First-principles data

## wurtzite-type AlN with lithium substituted on 4.17% and silicon on 8.33% of the cation sites, zero stress, single Al42Si4Li2N48 SQS, monodomain state
r2SCAN+rVV10 results
clamped-ion piezoelectric constant e33: -0.43 C/m²
internal-strain part of the piezoelectric stress constant e33: 1.92 C/m²
clamped-ion elastic stiffness C33: 477 GPa

## amorphous SiO2 with 4.1 OH per 100 Å² of surface, reaction O-H* + Ru(cymene)(chd) → O-Ru(chd)(cymene·H)* (Ru(cymene)(chd) = (1,3-cyclohexadiene)(p-cymene)ruthenium) at a full inhibitor layer of bis(dimethylamino)dimethylsilane (bound by SiMe2(NMe2)2 + H* → SiC4H12N* + C2H7N; 2.1 per nm²), less one molecule per cell,, 1.45 nm² surface unit cell, gas-phase pressure of 10 Pa
transition-state theory on HSE06-D3(BJ)//r2SCAN+rVV10 results
remark: not checked against measurements; one patch of a glass that a learned potential made; the product can fall back, so it assumes a further step that takes 1 s; the reference layer relaxed to a lower form; the slab has a lower form; with estimated vibrations
lg(r_net / s⁻¹) per site, competing pathways excluded, T = 150 °C: -22.0
lg(r_net / s⁻¹) per site, competing pathways excluded, T = 250 °C: -20.9
lg(r_net / s⁻¹) per site, competing pathways excluded, T = 350 °C: -20.2

## Cu/TaN/Cu sandwich with fcc (111) metal and a 7-plane, N-terminated B1 TaN(111) interlayer, written from the bottom layer up, lattice-matched with 13:9:13 surface cells, strains up to 1.5%, close-packed rows misoriented by 14° at the lower interface and 14° at the upper, upper lead in the same crystal orientation as the lower
r2SCAN meta-GGA results
remark: an idealized interface; a layer is distorted or partly rebuilt
net sheet charge density of the lower Cu (Bader partitioning): 3.7 e/nm²
areal Bader charge density of the TaN: -6.6 e/nm²
Bader charge per area on the upper Cu (positive = electron loss): 2.9 e/nm²

## electron-attachment-induced fragmentation of vapor-phase CFI2 into CI2⁻ and neutral F
r2SCAN-D4//ωB97X-D3(BJ) results
remark: not checked against measurements
thermochemical threshold at 0 K: 2.10 eV